With DD-PBE0, we obtain for one Cl atom replacing one O atom in amorphous In-Ga-Zn oxide (In:Ga:Zn atomic ratio 1:3:6) (Fermi level at the conduction band minimum, against ½Cl2 and ½O2) (remark: a learned potential made the glass; not checked against measurements; some of its traps are shallow in r2SCAN, and may ionise in a larger cell) a standard deviation over sites of the formation energy (charge -1) of 1.02 eV. Calculations on one Cl atom replacing one O atom in amorphous In-Ga-Zn oxide (In:Ga:Zn atomic ratio 1:1:2) (Fermi level at the conduction band minimum, against ½Cl2 and ½O2) with hybrid DFT (HSE06) (remark: a learned potential made the glass; not checked against measurements) yield a standard deviation over sites of the formation energy (charge +1) of 0.43 eV. With HSE06 (relaxed in HSE06), we obtain for vacancy–hydrogen complex with two H in one V_O in low-density amorphous InGaZnO$_4$ (4.75 g/cm³) (Fermi level at the conduction band minimum, against ½O2 and ½H2) (remark: a learned potential made the glass; not checked against measurements) a standard deviation over sites of the formation energy (charge +2) of 0.51 eV and a standard deviation over sites of the formation energy (charge 0) of 0.50 eV. Calculations on one N atom replacing one O atom in amorphous In-Ga-Zn oxide (In:Ga:Zn atomic ratio 2:1:3) (Fermi level at the conduction band minimum, against ½N2 and ½O2) with hybrid DFT (HSE06) (remark: a learned potential made the glass; not checked against measurements, and a related check on crystals missed) yield a standard deviation over sites of the formation energy (charge +1) of 0.48 eV and a standard deviation over sites of the formation energy (charge -1) of 0.32 eV.